Crystal	Space group	Case	Method	Calculated band-gap energy [eV]
TaV2Mn3	P4/mmm	(101) surface, t_film = 8.3 Å	HSE06	0.00